Ag₂SnTe₃ (silver tin telluride) (Imm2, orthorhombic) / DFT (PBEsol) / cell volume per atom: 32 Å³ per atom
intermetallic IrCo₂Ga₃ (P4/mmm, tetragonal) / PET-OMat-S (machine-learned potential) / incompressibility: 182 GPa
ordered Mg₀.₂Cd₀.₈O (C2/m, monoclinic), Au on the Cd site (site 2 of 2), substitution level 1/12 / DFT (PBEsol) (remark: doubtful) / DOS within ~0.4 eV of E_F: 0.100 states/eV per atom
ordered InSb₀.₇₅As₀.₂₅ (P4̄3m, cubic) / r²SCAN+D4 / cell volume per atom: 33 Å³ per atom
Si4C3Ge (Cm), (010) surface, 8.0 Å film / DFT (PBEsol) / conduction band minimum below the vacuum level: 4.3 eV
tetragonal SrSi₂, (110) surface, t_film = 4.7 Å / r2SCAN meta-GGA / specific surface energy: 0.7 J/m^2
InSb (Pa-3), (001) surface, 7.9 Å film / DFT (PBEsol) / ionization potential: 4.5 eV [experiment: InSb (F-43m): ionisation energy 4.8 eV (photoemission threshold)]
Ta₆C₂N (P312, trigonal) / PET-MAD-S 1.6 (machine-learned potential) / cell volume per atom: 14 Å³ per atom
Al₃N₂As, (100) surface slab, thickness t ≈ 10 Å (ordered-cell indices), P substitution at the outermost As sites / DFT (PBE) / conduction band minimum below the vacuum level: 3.8 eV
L10 AgPd (P4/mmm, tetragonal) / DFT (PBE) / cell volume per atom: 17 Å³ per atom
La₅Sb₃ (lanthanum antimonide) (P6₃/mcm, hexagonal), neutral La self-interstitial, supercell size: 32 atoms / DFT (PBEsol) (remark: doubtful: the result may have an error that comes from the set-up or the analysis) / maximum host-atom displacement: 2.334 Å
RhAsI (P3m1), sheet, 3 layers / DFT-LDA (remark: doubtful) / vacuum work function: 4.8 eV
MgO (magnesium oxide) (Fm3̄m, cubic), (001) surface, t_film = 8.4 Å / PBE0@PBE / conduction band minimum below the vacuum level: 1.0 eV [experiment: MgO (Fm-3m): electron affinity 1 eV]
Ga₃AlP₃As (R3m, rhombohedral), (112̄0) surface, t_film = 9.7 Å / DFT (PBE) / conduction band minimum below the vacuum level: 4.3 eV
HfTe5, S substituting for Te (next to 2 Hf and 1 Te) in a sheet, 3.33% S / DFT (PBE) (remark: doubtful: the k-points may have missed a band edge, or a crossing of bands) / ionization potential: 4.4 eV
GeSb₂Se₄ (R3m, rhombohedral), 2D form, 1-layer / optB86b-vdW (remark: doubtful: the gap is so narrow that the bands may be crossed or inverted) / computed band-gap energy: 0.1 eV